Simulation summary

formula & symmetry & system & theory & remark & electron effective mass m* [m_0] & measured \\
\hline
tetragonal Ag₂HgSiO₄ & I4̄, No. 82 & - & HSE06 with spin-orbit coupling where it matters, over all directions & - & 0.34 & - \\
KBaBiWO6 & F-43m & - & r2SCAN+rVV10 & - & 1.08 & - \\
orthorhombic Mg₂GaAsN₄ & Pmn2₁, No. 31 & - & r²SCAN & - & 0.25 & - \\
BaGeO3 & P212121 & - & r2SCAN, without spin-orbit coupling, over all directions & - & 0.44 & - \\
tetragonal Ruddlesden-Popper Sr₃Hf₂O₇ & - & - & HSE06 with spin-orbit coupling where it matters, over all directions & - & 0.53 & - \\
rhombohedral CaCdO₂ & R3̄m, No. 166 & - & HSE06 with spin-orbit coupling where it matters, over all directions & - & 0.32 & - \\
Y2Te5O13 & P-1 & - & r2SCAN, without spin-orbit coupling, over all directions & - & 2.07 & - \\
monoclinic Sr₂GeS₄ & P2₁/m, No. 11 & - & r2SCAN, without spin-orbit coupling, over all directions & - & 1.00 & - \\
beta-sodium gallate & - & - & r2SCAN, without spin-orbit coupling, over all directions & - & 0.38 & - \\
orthorhombic In₂SnO₅ & Pnnm, No. 58 & - & r2SCAN, without spin-orbit coupling, over all directions & - & 0.26 & - \\
MgGa2SiN4 & I-42m & - & HSE06 with spin-orbit coupling where it matters, over all directions & - & 0.30 & - \\
PdSeO3 & P21/m & - & r²SCAN & - & 2.33 & - \\
monoclinic sodium aluminum molybdate (NaAlMo₂O₈) & C2/c, No. 15 & - & r2SCAN+rVV10, without spin-orbit coupling, over all directions & - & 5.10 & - \\
rhombohedral gallium(II) sulfide (GaS) & R3̄m, No. 166 & - & r2SCAN, over all directions & - & 0.40 & - \\
tetragonal Sc₂Ti₂O₇ & I4̄, No. 82 & - & r2SCAN+rVV10 & - & 4.68 & - \\
CoC2N4H2 & Pnnm & - & r2SCAN+rVV10 & - & 2.52 & - \\
trigonal BaMgO₂ & P3₁21, No. 152 & - & HSE06 with spin-orbit coupling where it matters, over all directions & - & 0.45 & - \\
rhombohedral InAsO₃ & R3m, No. 160 & - & r2SCAN, without spin-orbit coupling, over all directions & - & 0.50 & - \\
hexagonal Zn₂Ti₃O₈ & P6₃mc, No. 186 & - & HSE06 with spin-orbit coupling where it matters, over all directions & - & 2.61 & - \\
tetragonal Ba₃Y₂O₆ & I4/mmm, No. 139 & - & r2SCAN, without spin-orbit coupling, over all directions & - & 1.31 & - \\
tetragonal AgCd₂AlTe₄ & I4̄2m, No. 121 & - & r2SCAN+rVV10, without spin-orbit coupling, over all directions & - & 0.13 & - \\
rhombohedral In₃AlO₆ & R3̄, No. 148 & - & r2SCAN+rVV10 & - & 0.25 & - \\
BaNdGaO4 & P212121 & - & HSE06 with spin-orbit coupling where it matters, over all directions & without spin-orbit coupling & 0.54 & - \\
monoclinic Mg₂GeSiN₄ & Pc, No. 7 & - & HSE06 with spin-orbit coupling where it matters, over all directions & - & 0.32 & - \\
orthorhombic strontium zinc oxide (SrZnO₂) & Pnma, No. 62 & - & r2SCAN+rVV10, without spin-orbit coupling, over all directions & - & 0.35 & - \\
trigonal GaAlN₂ & P3m1, No. 156 & - & r²SCAN & - & 0.25 & - \\
rhombohedral LiLuS₂ & R3̄m, No. 166 & - & r2SCAN+rVV10 & - & 0.44 & - \\
rhombohedral silver(I) nitrate (AgNO₃) & R3m, No. 160 & - & HSE06 with spin-orbit coupling where it matters, over all directions & - & 0.97 & - \\
chalcopyrite ZGP & - & - & r2SCAN, without spin-orbit coupling, over all directions & - & 0.41 & - \\
CuPt-ordered InGaP2 & R3m & carriers: electrons & HSE06 with spin-orbit coupling where it matters, over all directions & - & 0.13 & InGaP2 (partially ordered, R3m): electron mass = 0.08 m_e (film, from linear shift of interface free-electron to acceptor line in GaAs/InGaP2 heterostructure, magneto-photoluminescence) \\
monoclinic strontium selenite (SrSeO₃) & P2₁/m, No. 11 & - & HSE06 with spin-orbit coupling where it matters, over all directions & - & 1.73 & - \\
rhombohedral BiScS₃ & R3c, No. 161 & - & r2SCAN+rVV10 & - & 0.99 & - \\